First-principles data

formula; space group; theory; result
LaAuO2; R-3m; r2SCAN; "elastic stiffness constant C11 153 GPa; elastic stiffness constant C12 67.0 GPa; elastic stiffness constant C13 79.4 GPa; elastic stiffness constant C33 205 GPa; elastic stiffness constant C44 4.5 GPa; elastic stiffness constant C14 0.0 GPa"
Ba2CuPO; P2_1/m; r2SCAN; "elastic stiffness constant C44 32.4 GPa; elastic stiffness constant C55 26.5 GPa; elastic stiffness constant C66 25.2 GPa; elastic stiffness constant C15 -3.7 GPa; elastic stiffness constant C25 0.3 GPa; elastic stiffness constant C35 5.4 GPa"
Ba2YAlO5; P21/c; r2SCAN; "elastic stiffness constant C44 66.8 GPa; elastic stiffness constant C55 38.7 GPa; elastic stiffness constant C66 46.9 GPa; elastic stiffness constant C15 28.6 GPa; elastic stiffness constant C25 8.6 GPa; elastic stiffness constant C35 18.5 GPa"
VSiAs; P4/nmm; r2SCAN; "elastic stiffness constant C11 320 GPa; elastic stiffness constant C12 91.5 GPa; elastic stiffness constant C13 65.2 GPa; elastic stiffness constant C33 339 GPa; elastic stiffness constant C44 107 GPa; elastic stiffness constant C66 156 GPa"
SrCa2SnS4; P2/m; r2SCAN+rVV10; "elastic stiffness constant C44 47.8 GPa; elastic stiffness constant C55 47.9 GPa; elastic stiffness constant C66 35.6 GPa; elastic stiffness constant C15 -15.1 GPa; elastic stiffness constant C25 14.1 GPa; elastic stiffness constant C35 0.8 GPa"
Y2CuGa3; Pmm2; r2SCAN; "elastic stiffness constant C44 70.0 GPa; elastic stiffness constant C55 64.2 GPa; elastic stiffness constant C66 64.5 GPa"
PtP2O7; P2_1/c; r2SCAN; "elastic stiffness constant C44 106 GPa; elastic stiffness constant C55 42.3 GPa; elastic stiffness constant C66 66.5 GPa; elastic stiffness constant C15 -0.7 GPa; elastic stiffness constant C25 -24.1 GPa; elastic stiffness constant C35 -13.3 GPa"
BaCuN; C2/c; r2SCAN; elastic stiffness constant C46 -1.5 GPa
MgFe2SbO6; P1; r2SCAN+U; "elastic stiffness constant C45 -7.6 GPa; elastic stiffness constant C46 -7.2 GPa; elastic stiffness constant C56 10.8 GPa"
Fe6Ga2Al; C2/m; r2SCAN; "elastic stiffness constant C44 38.6 GPa; elastic stiffness constant C55 83.0 GPa; elastic stiffness constant C66 25.1 GPa; elastic stiffness constant C15 -39.2 GPa; elastic stiffness constant C25 26.8 GPa; elastic stiffness constant C35 8.6 GPa"
CaIr2SiAs; P4/nmm; r2SCAN; "elastic stiffness constant C11 206 GPa; elastic stiffness constant C12 151 GPa; elastic stiffness constant C13 124 GPa; elastic stiffness constant C33 224 GPa; elastic stiffness constant C44 56.4 GPa; elastic stiffness constant C66 63.7 GPa"
C14H32I4P2Se2; P-1; r2SCAN+rVV10; "elastic stiffness constant C45 -1.1 GPa; elastic stiffness constant C46 0.5 GPa; elastic stiffness constant C56 -0.1 GPa"
C18H16O4S2; P-1; r2SCAN+rVV10; "elastic stiffness constant C45 -1.3 GPa; elastic stiffness constant C46 1.8 GPa; elastic stiffness constant C56 -1.0 GPa"
monoclinic CePO4; -; r2SCAN+U; "elastic stiffness constant C11 256 GPa; elastic stiffness constant C12 74.2 GPa; elastic stiffness constant C13 72.8 GPa; elastic stiffness constant C22 210 GPa; elastic stiffness constant C23 74.3 GPa; elastic stiffness constant C33 186 GPa"
CaAsP2; P-1; r2SCAN; "elastic stiffness constant C24 -18.6 GPa; elastic stiffness constant C25 9.0 GPa; elastic stiffness constant C26 2.8 GPa; elastic stiffness constant C34 14.5 GPa; elastic stiffness constant C35 -1.6 GPa; elastic stiffness constant C36 -6.6 GPa"
Zr5NiSb3; P6_3/mcm; r2SCAN; "elastic stiffness constant C11 226 GPa; elastic stiffness constant C12 87.5 GPa; elastic stiffness constant C13 64.1 GPa; elastic stiffness constant C33 233 GPa; elastic stiffness constant C44 58.7 GPa"
ScZn12; I4/mmm; r2SCAN; "elastic stiffness constant C11 197 GPa; elastic stiffness constant C12 42.5 GPa; elastic stiffness constant C13 63.7 GPa; elastic stiffness constant C33 148 GPa; elastic stiffness constant C44 61.2 GPa; elastic stiffness constant C66 49.3 GPa"
Y4CoAg3; P4/mmm; r2SCAN; "elastic stiffness constant C11 110 GPa; elastic stiffness constant C12 47.5 GPa; elastic stiffness constant C13 56.9 GPa; elastic stiffness constant C33 108 GPa; elastic stiffness constant C44 35.6 GPa; elastic stiffness constant C66 34.6 GPa"
MnBO3; P-1; r2SCAN+U; "elastic stiffness constant C45 4.8 GPa; elastic stiffness constant C46 -10.6 GPa; elastic stiffness constant C56 -6.3 GPa"
BaPt2Sn; Pmmn; r2SCAN; "elastic stiffness constant C44 10.1 GPa; elastic stiffness constant C55 16.6 GPa; elastic stiffness constant C66 24.0 GPa"
ZnNiF4; P-1; r2SCAN+U; "elastic stiffness constant C11 138 GPa; elastic stiffness constant C12 60.3 GPa; elastic stiffness constant C13 82.2 GPa; elastic stiffness constant C22 122 GPa; elastic stiffness constant C23 62.4 GPa; elastic stiffness constant C33 181 GPa"
Ba3Tm2O5Cl2; I4/mmm; r2SCAN; "elastic stiffness constant C11 150 GPa; elastic stiffness constant C12 74.5 GPa; elastic stiffness constant C13 36.8 GPa; elastic stiffness constant C33 97.9 GPa; elastic stiffness constant C44 26.8 GPa; elastic stiffness constant C66 65.5 GPa"
Sr2Zn3Ga2; C2/m; r2SCAN; elastic stiffness constant C46 4.8 GPa
ordered Ta0.1875Nb0.8125; Amm2; r2SCAN; "elastic stiffness constant C44 59.0 GPa; elastic stiffness constant C55 21.6 GPa; elastic stiffness constant C66 21.2 GPa"